Computed values

- clean Mo(110) surface, surface Mo atom (bonded to 10 Mo, and to Cl and W of the adsorbate; 0.1 Å above the adsorbate-free surface's top heavy atom) beside intact adsorbed WOCl4, coverage 0.89 × 10¹⁴ cm⁻²: r2SCAN on r2SCAN+rVV10 geometries (remark: partly dissociated, with a bond stretched by over 18%; at best metastable, as a reacted form is lower) ground-state Bader charge of Mo 0.20 e, net Bader charge of the core-ionized molybdenum atom, core-hole charge included -0.23 e
- wurtzite AlN [P63mc], B on Al's site next to interstitial N, charge 0, spin 1/2, about Cs symmetry, nucleus: Al with 5 N at 1.92 to 2.07 Å, 2.07 Å from the atom with the most spin: HSE06 (remark: the isotropic part lacks core polarization) ²⁷Al Fermi contact coupling A_iso -10.2 MHz, ²⁷Al dipolar hyperfine coupling b (A∥ = a_iso + 2b) 0.54 MHz
- GaN, complex of Li replacing Ga and P replacing N, charge +1, spin 1/2, about C1 symmetry, nucleus: Ga with 3 N at 1.88 to 1.90 Å, 2.94 Å from the atom with the most spin: DD-PBE0 on HSE06 geometries (remark: this charge is never the stable one; the isotropic part lacks core polarization) A_iso(⁶⁹Ga) -1.75 MHz, dipolar hyperfine coupling T(⁶⁹Ga) (A∥ = A_iso + 2T) 7.44 MHz
- InGaZnO₄, O primary knock-on atom (PKA), layered, Ga/Zn-ordered structure, axes b < a < c, bonded to 3 In and 1 Zn, 182-atom cell at 0 K, kicked along [-0.12 -1 0.98], 48° from pointing at a bonded neighbour, on a line that passes 0.6 Å from the Ga atom 4.5 Å ahead, one trajectory after a recoil of 15.7 eV: PBEsol on r2SCAN geometries (remark: not checked against measurements; may be off, as a trajectory didn't conserve energy well) maximum potential energy along the trajectory relative to the perfect crystal 10.78 eV